Task: estimate the DFT-r2SCAN result for L21 InPd$_{2}$Tm.
Answer: superconducting gap parameter Δ without local 4f moments 0.10 meV, London penetration length excluding 4f moments 39 nm, ξ (no 4f moments) 1100 nm, phonon-enhanced Sommerfeld coefficient 6.4 mJ/(K² mol of formula units), DOS at E$_{F}$ summed over both spin channels 0.45 per eV per atom and plasma frequency 6.2 eV

Q: What does DFT-r2SCAN give for PrPtSn (space group Pnma)?
A: The superconducting gap parameter Δ without local 4f moments is 0.11 meV, the London penetration length excluding 4f moments is 71 nm, the ξ (no 4f moments) is 580 nm, the phonon-enhanced Sommerfeld coefficient is 5.7 mJ/(K² mol of formula units), the DOS at E$_{F}$ summed over both spin channels is 0.54 per eV per atom and the plasma frequency is 3.4 eV.

Q: What does DFT-r2SCAN give for Pr2InGe2 (space group P4/mbm)?
A: The superconducting gap parameter Δ without local 4f moments is 0.14 meV, the relative variation of the superconducting energy gap with 4f local moments excluded is 59 %, the London penetration length excluding 4f moments is 71 nm, the ξ (no 4f moments) is 520 nm, the phonon-enhanced Sommerfeld coefficient is 7.3 mJ/(K² mol of formula units) and the DOS at E$_{F}$ summed over both spin channels is 0.41 per eV per atom.

Q: What does DFT-r2SCAN give for GaPdTb (space group Pnma)?
A: The superconducting gap parameter Δ without local 4f moments is 0.18 meV, the relative variation of the superconducting energy gap with 4f local moments excluded is 30 %, the London penetration length excluding 4f moments is 66 nm, the ξ (no 4f moments) is 330 nm, the phonon-enhanced Sommerfeld coefficient is 5.9 mJ/(K² mol of formula units) and the DOS at E$_{F}$ summed over both spin channels is 0.53 per eV per atom.

Q: What does DFT-r2SCAN give for Ge$_{3}$NiPr (space group Cmmm)?
A: The superconducting gap parameter Δ without local 4f moments is 0.063 meV, the London penetration length excluding 4f moments is 60 nm, the ξ (no 4f moments) is 1500 nm, the phonon-enhanced Sommerfeld coefficient is 4.3 mJ/(K² mol of formula units), the DOS at E$_{F}$ summed over both spin channels is 0.26 per eV per atom and the plasma frequency is 3.9 eV.

Task: estimate the DFT-r2SCAN result for PbPd$_{2}$Sm$_{2}$ (space group P4/mbm).
Answer: superconducting gap parameter Δ without local 4f moments 0.029 meV, London penetration length excluding 4f moments 58 nm, ξ (no 4f moments) 2800 nm, phonon-enhanced Sommerfeld coefficient 8.2 mJ/(K² mol of formula units), DOS at E$_{F}$ summed over both spin channels 0.49 per eV per atom and plasma frequency 4.0 eV

Q: What does DFT-r2SCAN give for CuInPr (space group P$\bar{6}$2m)?
A: The superconducting gap parameter Δ without local 4f moments is 0.046 meV, the London penetration length excluding 4f moments is 82 nm, the ξ (no 4f moments) is 1100 nm, the phonon-enhanced Sommerfeld coefficient is 6.3 mJ/(K² mol of formula units), the DOS at E$_{F}$ summed over both spin channels is 0.62 per eV per atom and the plasma frequency is 2.9 eV.

Task: estimate the DFT-r2SCAN result for B2 HoZn.
Answer: superconducting gap parameter Δ without local 4f moments 0.37 meV, relative variation of the superconducting energy gap with 4f local moments excluded 56 %, London penetration length excluding 4f moments 56 nm, ξ (no 4f moments) 140 nm, phonon-enhanced Sommerfeld coefficient 7.7 mJ/(K² mol of formula units) and DOS at E$_{F}$ summed over both spin channels 1.00 per eV per atom

Task: estimate the DFT-r2SCAN result for DyZn$_{5}$ (space group P6/mmm).
Answer: superconducting gap parameter Δ without local 4f moments 0.050 meV, London penetration length excluding 4f moments 44 nm, ξ (no 4f moments) 2300 nm, phonon-enhanced Sommerfeld coefficient 5.8 mJ/(K² mol of formula units), DOS at E$_{F}$ summed over both spin channels 0.29 per eV per atom and plasma frequency 5.3 eV

Q: What does DFT-r2SCAN give for InPdTm (space group P$\bar{6}$2m)?
A: The superconducting gap parameter Δ without local 4f moments is 0.27 meV, the relative variation of the superconducting energy gap with 4f local moments excluded is 41 %, the London penetration length excluding 4f moments is 63 nm, the ξ (no 4f moments) is 200 nm, the phonon-enhanced Sommerfeld coefficient is 8.5 mJ/(K² mol of formula units) and the DOS at E$_{F}$ summed over both spin channels is 0.74 per eV per atom.

Q: What does DFT-r2SCAN give for HoAuAl (space group Pnma)?
A: The superconducting gap parameter Δ without local 4f moments is 0.13 meV, the London penetration length excluding 4f moments is 67 nm, the ξ (no 4f moments) is 480 nm, the phonon-enhanced Sommerfeld coefficient is 5.6 mJ/(K² mol of formula units), the DOS at E$_{F}$ summed over both spin channels is 0.53 per eV per atom and the plasma frequency is 3.6 eV.

Task: estimate the DFT-r2SCAN result for NdPdGe$_{2}$ (space group Cmcm, No. 63).
Answer: superconducting gap parameter Δ without local 4f moments 0.18 meV, relative variation of the superconducting energy gap with 4f local moments excluded 38 %, London penetration length excluding 4f moments 53 nm, ξ (no 4f moments) 550 nm, phonon-enhanced Sommerfeld coefficient 4.7 mJ/(K² mol of formula units) and DOS at E$_{F}$ summed over both spin channels 0.32 per eV per atom

Task: estimate the DFT-r2SCAN result for SmRhSn (space group P-62m).
Answer: superconducting gap parameter Δ without local 4f moments 0.80 meV, relative variation of the superconducting energy gap with 4f local moments excluded 43 %, London penetration length excluding 4f moments 82 nm, ξ (no 4f moments) 44 nm, phonon-enhanced Sommerfeld coefficient 12 mJ/(K² mol of formula units) and DOS at E$_{F}$ summed over both spin channels 0.93 per eV per atom

Q: What does DFT-r2SCAN give for SmB2C2 (space group P4/mbm)?
A: The superconducting gap parameter Δ without local 4f moments is 0.24 meV, the relative variation of the superconducting energy gap with 4f local moments excluded is 34 %, the London penetration length excluding 4f moments is 46 nm, the ξ (no 4f moments) is 470 nm, the phonon-enhanced Sommerfeld coefficient is 3.2 mJ/(K² mol of formula units) and the DOS at E$_{F}$ summed over both spin channels is 0.18 per eV per atom.

Task: estimate the DFT-r2SCAN result for Nd3Ga (space group Pm-3m).
Answer: superconducting gap parameter Δ without local 4f moments 2.5 meV, relative variation of the superconducting energy gap with 4f local moments excluded 20 %, London penetration length excluding 4f moments 83 nm, ξ (no 4f moments) 11 nm, phonon-enhanced Sommerfeld coefficient 38 mJ/(K² mol of formula units) and DOS at E$_{F}$ summed over both spin channels 1.36 per eV per atom

Task: estimate the DFT-r2SCAN result for B$_{2}$Ir$_{3}$Tb (space group P6/mmm).
Answer: superconducting gap parameter Δ without local 4f moments 0.90 meV, relative variation of the superconducting energy gap with 4f local moments excluded 92 %, London penetration length excluding 4f moments 62 nm, ξ (no 4f moments) 69 nm, phonon-enhanced Sommerfeld coefficient 8.2 mJ/(K² mol of formula units) and DOS at E$_{F}$ summed over both spin channels 0.30 per eV per atom

Q: What does DFT-r2SCAN give for DyPd₂Sn (space group Fm3̄m, cubic)?
A: The superconducting gap parameter Δ without local 4f moments is 1.1 meV, the relative variation of the superconducting energy gap with 4f local moments excluded is 47 %, the London penetration length excluding 4f moments is 70 nm, the ξ (no 4f moments) is 44 nm, the phonon-enhanced Sommerfeld coefficient is 11 mJ/(K² mol of formula units) and the DOS at E$_{F}$ summed over both spin channels is 0.46 per eV per atom.

Q: What does DFT-r2SCAN give for TbHg (space group Pm-3m)?
A: The superconducting gap parameter Δ without local 4f moments is 0.23 meV, the relative variation of the superconducting energy gap with 4f local moments excluded is 21 %, the London penetration length excluding 4f moments is 55 nm, the ξ (no 4f moments) is 290 nm, the phonon-enhanced Sommerfeld coefficient is 5.9 mJ/(K² mol of formula units) and the DOS at E$_{F}$ summed over both spin channels is 0.75 per eV per atom.

Task: estimate the DFT-r2SCAN result for Er$_{3}$Ga$_{8}$Ir$_{3}$ (space group Immm).
Answer: superconducting gap parameter Δ without local 4f moments 0.14 meV, relative variation of the superconducting energy gap with 4f local moments excluded 45 %, London penetration length excluding 4f moments 81 nm, ξ (no 4f moments) 380 nm, phonon-enhanced Sommerfeld coefficient 22 mJ/(K² mol of formula units) and DOS at E$_{F}$ summed over both spin channels 0.44 per eV per atom

Task: estimate the DFT-r2SCAN result for SmZn$_{5}$ (space group P6/mmm).
Answer: superconducting gap parameter Δ without local 4f moments 0.084 meV, London penetration length excluding 4f moments 49 nm, ξ (no 4f moments) 1200 nm, phonon-enhanced Sommerfeld coefficient 6.3 mJ/(K² mol of formula units), DOS at E$_{F}$ summed over both spin channels 0.30 per eV per atom and plasma frequency 4.8 eV

Q: What does DFT-r2SCAN give for Sm$_{2}$InGe$_{2}$ (space group P4/mbm, No. 127)?
A: The superconducting gap parameter Δ without local 4f moments is 0.18 meV, the relative variation of the superconducting energy gap with 4f local moments excluded is 64 %, the London penetration length excluding 4f moments is 70 nm, the ξ (no 4f moments) is 400 nm, the phonon-enhanced Sommerfeld coefficient is 7.4 mJ/(K² mol of formula units) and the DOS at E$_{F}$ summed over both spin channels is 0.41 per eV per atom.